Simulation summary

AgCuAl2Se4 [I-42m, no. 121] / r2SCAN (remark: without LO-TO splitting) / highest Γ-point phonon frequency: 385 cm⁻¹
ZrGe [Pnma, no. 62] / PBEsol / formation enthalpy: -0.9 eV per atom
FeSnF6 [R-3] / r2SCAN+rVV10 (remark: doubtful: the run may have ended in a false, metastable or unconverged electronic or spin state) / N(E) within ~0.2 eV of EF: 0.639 states/eV per atom / spin polarisation of the electronic states near the Fermi level: -97.80 %
Ir2RhZn [Pmm2, no. 25] / PET-OMat-S (machine-learned potential) / volume per atom: 14 A^3/atom